Computed values

Crystal & System & Functional & Remark & Result \\
\hline
a-InGaZnO (In:Ga:Zn = 1:2:1) & O atom (bonded to 2 In and 1 Ga; 3.89 Å from the defect) at interstitial H (charge -1; as a hydroxyl; nearest metals Zn at 2.3 Å, Zn at 2.4 Å, Ga at 2.5 Å, In at 2.7 Å and In at 3.0 Å) & DFT (r2SCAN) & such values missed their lab check; a learned potential made the glass; metals trap two of the electrons, and in HSE06 such forms are almost never as stable as charge +1 & ¹⁷O quadrupolar coupling constant C_Q 3.93 MHz; η (EFG) 0.41 \\
reduced-density amorphous InGaZnO$_{4}$ (ρ = 5.53 g cm⁻³) & O atom (bonded to 1 In, 1 Ga and 2 Zn at 1.87 to 2.30 Å), defect-free, melt-quenched sample 4 & HSE06 on r2SCAN geometries & such values missed their lab check; a learned potential made the glass & ¹⁷O quadrupolar coupling constant C_Q -1.99 MHz \\
amorphous In-Ga-Zn oxide (In:Ga:Zn = 2:1:1) & O atom (bonded to 1 In, 1 Ga and 1 Zn at 1.84 to 2.12 Å) (the higher in coupling of 2 such), defect-free, quenched sample 5 & LAK on r2SCAN geometries & such values missed their lab check; a learned potential made the glass & ¹⁷O quadrupolar coupling constant C_Q 5.30 MHz \\
a-InGaZnO (In:Ga:Zn = 4:1:1) & O atom (bonded to 1 In and 2 Ga at 1.88 to 2.13 Å), defect-free, melt-quenched sample 2 & HSE06 on r2SCAN geometries & such values missed their lab check; a learned potential made the glass & ¹⁷O quadrupolar coupling constant C_Q 6.12 MHz \\
a-InGaZnO (In:Ga:Zn = 10:1:1) & O atom (bonded to 3 In at 2.06 to 2.11 Å), defect-free, melt-quenched sample 2 & DFT (r2SCAN) & such values missed their lab check; a learned potential made the glass & ¹⁷O quadrupolar coupling constant C_Q 6.15 MHz; η (EFG) 0.31 \\
In-Ga-O in the amorphous phase (In:Ga at. ratio 1:1) & O atom (bonded to 1 In and 2 Ga at 1.85 to 2.11 Å), defect-free, melt-quenched sample 4 & r2SCAN with semicore states & such values missed their lab check; a learned potential made the glass & ¹⁷O quadrupolar coupling constant C_Q 5.66 MHz \\
In$_{2}$O$_{3}$ with an amorphous structure & O atom (of a hydroxyl; neighbours In at 2.14 Å (which has 6 O), In at 2.17 Å (6 O), In at 2.20 Å (5 O); H at 1.044 Å; 1.04 Å from the defect) at interstitial H (charge +1; as a hydroxyl; nearest metals In at 2.5 Å, In at 2.6 Å, In at 2.7 Å, In at 2.7 Å and In at 2.7 Å) & LAK on r2SCAN geometries & such values missed their lab check; a learned potential made the glass; the sign means little, as η is near 1 & ¹⁷O quadrupolar coupling constant C_Q -3.15 MHz; η (EFG) 0.82 \\
a-InGaZnO (In:Ga:Zn = 5:1:6) & O atom (bonded to 1 In and 3 Zn; 3.48 Å from the defect) at an O vacancy (charge +2; the missing O was bonded to 2 In and 2 Zn; nearest metals In at 2.5 Å, Zn at 2.6 Å, Zn at 2.6 Å, Zn at 2.6 Å and In at 2.7 Å) & LAK on r2SCAN geometries & such values missed their lab check; a learned potential made the glass & ¹⁷O quadrupolar coupling constant C_Q 1.10 MHz \\
a-InGaZnO (In:Ga:Zn = 2:2:1) & O atom (bonded to 1 In, 1 Ga and 2 Zn; 3.71 Å from the defect) at interstitial H (charge +1; as a hydroxyl; nearest metals Zn at 2.4 Å, Zn at 2.6 Å, In at 2.7 Å, In at 2.7 Å and In at 2.8 Å) & DFT (r2SCAN) & such values missed their lab check; a learned potential made the glass & ¹⁷O quadrupolar coupling constant C_Q -3.14 MHz; η (EFG) 0.70 \\
amorphous In-Zn oxide (In:Zn = 1:5) & O atom (bonded to 4 Zn at 1.92 to 2.06 Å) (the lower in coupling of 2 such), defect-free, quenched sample 1 & r2SCAN with semicore states & such values missed their lab check; a learned potential made the glass & ¹⁷O quadrupolar coupling constant C_Q -1.98 MHz \\
amorphous In-Ga-Zn oxide (In:Ga:Zn = 1:3:2) & O atom (bonded to 1 In, 1 Ga and 1 Zn; 3.08 Å from the defect) at an O vacancy holding one H (charge +1; as H on metal; the missing O was bonded to 1 In and 2 Ga; nearest metals Ga at 1.9 Å, Ga at 1.9 Å, In at 2.7 Å, Zn at 3.4 Å and In at 3.5 Å) & DFT (r2SCAN) & such values missed their lab check; a learned potential made the glass & ¹⁷O quadrupolar coupling constant C_Q 4.52 MHz; η (EFG) 0.69 \\
Ga$_{2}$O$_{3}$ with an amorphous structure & O atom (bonded to 3 Ga; 2.45 Å from the defect) at an O vacancy holding one H (charge +1; as H on metal; the missing O was bonded to 3 Ga; nearest metals Ga at 1.7 Å, Ga at 1.8 Å, Ga at 2.4 Å, Ga at 3.0 Å and Ga at 3.1 Å) & LAK on r2SCAN geometries & such values missed their lab check; a learned potential made the glass; includes a lasting rearrangement of the glass & ¹⁷O quadrupolar coupling constant C_Q 6.19 MHz \\
a-InGaZnO (In:Ga:Zn = 3:1:1) & O atom (bonded to 3 In and 1 Zn; 3.58 Å from the defect) at interstitial H (charge -1; as a hydroxyl; nearest metals Zn at 2.5 Å, Ga at 2.5 Å, Zn at 2.5 Å, In at 2.6 Å and In at 2.8 Å) & HSE06 on r2SCAN geometries & such values missed their lab check; a learned potential made the glass; it may ionize in a larger cell; metals trap two of the electrons, and in HSE06 such forms are almost never as stable as charge +1; includes a lasting rearrangement of the glass; the sign means little, as η is near 1 & ¹⁷O quadrupolar coupling constant C_Q 2.69 MHz \\
a-InGaZnO (In:Ga:Zn = 4:2:3) & O atom (bonded to 3 In; 2.82 Å from the defect) at an O vacancy holding two H (charge 0; as two H on metals; the missing O was bonded to 3 In; nearest metals In at 1.9 Å, In at 2.2 Å, In at 2.3 Å, Zn at 2.9 Å and Zn at 3.2 Å) & HSE06 on r2SCAN geometries & such values missed their lab check; a learned potential made the glass; the sign means little, as η is near 1 & ¹⁷O quadrupolar coupling constant C_Q 5.36 MHz \\
amorphous In-Ga-Zn oxide (In:Ga:Zn = 1:4:1) & O atom (bonded to 1 In and 2 Ga at 1.87 to 2.24 Å), defect-free, quenched sample 2 & HSE06 on r2SCAN geometries & such values missed their lab check; a learned potential made the glass & ¹⁷O quadrupolar coupling constant C_Q 4.95 MHz \\
Ga-Zn-O in the amorphous phase (Ga:Zn at. ratio 1:2) & O atom (neighbours Ga at 1.81 Å (which has 4 O), Zn at 1.91 Å (4 O), Zn at 1.93 Å (4 O); 2.6 Å from the defect) at interstitial H (charge -1; as H on metal; nearest metals Zn at 1.6 Å, Zn at 1.8 Å, Zn at 2.8 Å, Zn at 3.2 Å and Ga at 3.3 Å) & HSE06 on r2SCAN geometries & such values missed their lab check; a learned potential made the glass; usually not the lowest form at this charge; includes a lasting rearrangement of the glass & ¹⁷O quadrupolar coupling constant C_Q 6.41 MHz; η (EFG) 0.17 \\